Calculated properties

Compound & Symmetry & Theory & Volume [A^3/atom] \\
\hline
CdZn3O4 & I-42m & r2SCAN & 12.8 \\